Simulation summary

## BiPdTe [P213]
r2SCAN meta-GGA results
D_calc: 9.68 g/cm3
E_hull (compound itself excluded from the hull): -29 meV/atom
cohesive energy per atom: 3.23 eV/atom
DOS at the Fermi level: 0.46 per eV per atom
experiment: density 10 g/cm³ (michenerite)

## NbVO5 [P4/nmm]
r2SCAN meta-GGA results
D_calc: 3.96 g/cm3
E_hull (compound itself excluded from the hull): 8 meV/atom
cohesive energy per atom: 6.33 eV/atom

## FeTa2S6 [Cm]
r2SCAN+rVV10 results
D_calc: 6.13 g/cm3
E_hull (compound itself excluded from the hull): 42 meV/atom
cohesive energy per atom: 5.41 eV/atom

## In2TeSe4 [I4/m]
r2SCAN meta-GGA results
D_calc: 5.35 g/cm3
E_hull (compound itself excluded from the hull): 0 meV/atom
cohesive energy per atom: 2.95 eV/atom